compound, system, method, remark, log10 of the prefactor of the reaction from the adsorbed state in s⁻¹ (250 °C), log10 of the rate constant of the reaction from the adsorbed state in s⁻¹ (250 °C)
pristine Cu(111), "reaction SiH3(NSi2H6) → SiH3* + NSi2H6* at a full inhibitor layer of aniline (bound by aniline → C6H6N* + ½ H2; 5.4 per nm²), less one molecule per cell,, cell footprint 1.48 nm², gas pressure set to 10 Pa", transition-state theory on r2SCAN+rVV10, "not checked against measurements; the inhibitors move aside, over an unknown barrier; with estimated vibrations", 10.0, 1.2
a-HfO2 with an OH site density of 6.7 sites/nm², "reaction [C4H9S]* + HfCpCl3 → Cl* + [C4H9S]Hf(C5H5)Cl2 (HfCpCl3 = trichloro(cyclopentadienyl)hafnium) at a full inhibitor layer of butanethiol (bound by BuSH + OH* → C4H9S* + H2O; 3.3 per nm²), less one molecule per cell,, cell footprint 1.19 nm², gas pressure set to 10 Pa", transition-state theory on r2SCAN+rVV10, not checked against measurements; an unconfirmed saddle; one patch of a glass that a learned potential made; with estimated vibrations, 11.9, -0.6
pristine W(110), "reaction Hf(OtBu)4 → Hf(OtBu)3* + OtBu* (Hf(OtBu)4 = tetrakis(tert-butoxo)hafnium) at a full inhibitor layer of butanethiol (bound by BuSH → C4H9S* + ½ H2; 6.1 per nm²), cell footprint 1.48 nm², gas pressure set to 10 Pa", transition-state theory on r2SCAN+rVV10, "not checked against measurements; a surface atom is drawn up, over an unknown barrier; from a constrained structure, not a true saddle; with estimated vibrations", 9.8, -86.2
pristine Ru(0001), "reaction [C6H5FN]* + Ru(tmm)(CO)3 → [C6H5FN]Ru(tmm)(CO)2* + CO (Ru(tmm)(CO)3 = tricarbonyl(trimethylenemethane)ruthenium) at a full inhibitor layer of FC6H4NH2 (bound by FC6H4NH2 → C6H5NF* + ½ H2; 2.5 per nm²), less one molecule per cell,, cell footprint 1.57 nm², gas pressure set to 10 Pa", transition-state theory on r2SCAN+rVV10, "not checked against measurements; from a constrained structure, not a true saddle; with estimated vibrations", 13.1, 1.8